First-principles data

| Crystal | Space group | System | Theory | Shortest Na–P bond length, q = +1 [Å] | Magnitude of the Na displacement from its lattice site for defect charge +1 [Å] | Shortest Na–P bond length, q = 0 [Å] | Magnitude of the Na displacement from its lattice site for defect charge 0 [Å] | Shortest Na–P bond length, q = -1 [Å] | Magnitude of the Na displacement from its lattice site for defect charge -1 [Å] |
|---|---|---|---|---|---|---|---|---|---|
| InAl3P4 | P-43m | Na_In defect, alloy with an ordered atomic arrangement | hybrid DFT (HSE06) | 2.70 | 0.09 | 2.62 | 0.21 | 2.61 | 0.15 |